Crystal  Space group  System  Theory  Remark  Result
monoclinic CuAg2C3N3SeS2  Cm  -  r2SCAN+D4  -  orientationally averaged effective hole mass (harmonic average) 0.724 m_e
ScIn3GaN5  R3m  -0.75% biaxial strain in the (0001) plane  PET-MAD-S 1.6+D3(BJ) (machine-learned potential)  -  lowest q = 0 optical phonon frequency ν_opt (minus sign if imaginary) 50.68 cm⁻¹
rhombohedral HgAsP  R3m  -  r2SCAN meta-GGA  -  lowest q = 0 optical phonon frequency ν_opt (minus sign if imaginary) 17.57 cm⁻¹
rhombohedral Ca2Pd3Au  R-3m  -  r2SCAN+rVV10  -  mean density of states in a window of roughly ±0.2 eV centred on EF 0.405 states/eV per atom
tetragonal SrNiSi  P4/nmm  -  HISS  -  theoretical band-gap energy 0.00 eV
rhombohedral CGeSi3  R3m  -  GGA-PBEsol  -  V/N 16.2 A^3/atom
Cu2HfSe3  P21/m  -  GGA-PBEsol  -  lowest q = 0 optical phonon frequency ν_opt (minus sign if imaginary) 43.48 cm⁻¹; mean κ_lat (T = 300 K) 1.299 W/mK; mean κ_lat of the monoisotopic crystal at T = 300 K 1.302 W/mK
hexagonal ordered W0.75Mo0.25C  P-6m2  -  revTPSS  -  E_form -0.25 eV atom⁻¹
tetragonal GaAl2P2Sb  I-4m2  -  GGA-PBEsol  without LO-TO splitting  highest phonon wavenumber at q = 0 (without LO–TO splitting) 413 cm⁻¹
hexagonal NaBeAs  P-6m2  -  ωB97X  -  theoretical lowest direct band-gap energy E_dir 6.178 eV
rhombohedral ordered In0.5Al0.5P0.75As0.25  R3m  -  HSE06 hybrid DFT  -  theoretical lowest direct band-gap energy E_dir 1.668 eV
tetragonal ordered BaS0.5Se0.5  P4/mmm  -  DFT-LDA  -  V/N 32.7 A^3/atom